{"formula": "CdZn3Se2Te2 (010) surface", "sg": "Cm", "case": "thickness t = 6.3 Å", "xc": "DFT-HSE06", "ionization energy [eV]": 6.2}
{"formula": "Ga2NP (110) surface", "sg": "Pmc21", "case": "thickness t = 15.2 Å", "xc": "HISS", "ionization energy [eV]": 6.0}